When tetragonal Al₄As₃Sb (I4̄2m) is calculated with GGA-PBEsol, the K_0 is 66 GPa. We ran EAM (force field) on tetragonal WCo₃Al₂ (P4/mmm) (remark: doubtful: it relaxed to a cell whose proportions differ from the given one's by over 8%) and found that its lowest optical phonon frequency at Γ (imaginary shown as negative) is 86.29 1/cm. We ran MACE-MPA-0 (machine-learned potential) on rhombohedral TaWMoN₃ (R3) (remark: without LO-TO splitting) and found that its highest phonon wavenumber at q = 0 (without LO–TO splitting) is 579 1/cm. We ran GGA-PBEsol on orthorhombic PdNi₂B (Cmcm) and found that its ΔE_f is -0.26 eV/atom. When MoCoGaC (P-3m1) is calculated with PET-OMat-S (machine-learned potential), the K_0 is 176 GPa. When Ba2Bi2O7 (C2/m) is calculated with WC (remark: doubtful: it includes the strain energy of another functional's geometry), the ΔE_f is -1.53 eV/atom. We ran HSE on monoclinic Ca₂CoNi₃ (C2/m) (+3.6% uniaxial strain along [010], other dimensions held) and found that its calculated band gap is 0.00 eV. We ran GGA-PBEsol on monoclinic Cr₃Te₂Se₂ (C2/m) (spins ferromagnetic) and found that its V/N is 21.1 Å³/atom.